DFT results

loellingite iron diarsenide / PBE0 / computed bandgap energy 1.99 eV [measured: band gap = 0.2 eV (marcasite/loellingite type, 300 to 550 K, thermal gap, from slope Eg/2kT, resistivity vs temperature)]
TiTaCAl (112̄0) surface (R3m, no. 160), 9.2 Å film / PBE / average nearest-neighbour interatomic distance 2.272 Å / slab thickness d between the centres of the outermost atoms 7.657 Å / shortest interatomic distance 2.033 Å
r-boron nitride (R3m, no. 160), sheet, 1 layer / MS2 / electron affinity (EA) 0.98 eV [measured: BN (cubic, F-43m): electron affinity = -0.3 eV]
In4AlGaP4As2 (C222) / PET-OMat-S (machine-learned potential) / isotropic shear modulus μ (Hill approximation) 32.85 GPa / Young's modulus (Voigt–Reuss–Hill average) 83.44 GPa / maximum phonon frequency at Γ (simulation cell) 371.2 cm^-1 / energy of mixing ΔE_mix (reference states: In₂GaP₂As and In₂AlP₂As, both in space group I4̄m2) 0.561 meV/atom